Computed values

Compound & Space group & Functional & Calculated lowest direct bandgap [eV] & Calculated band-gap energy (incl. SOC) [eV] & Calculated smallest same-k valence-to-conduction gap with SOC [eV] \\
\hline
Bi$_{2}$LaO$_{4}$F & P4/mmm, tetragonal & DFT-HSE06 & 2.46 & 1.95 & 2.31 \\
K2TeBr4 & I4/mmm & DFT-HSE06 & 2.69 & 2.59 & 2.70 \\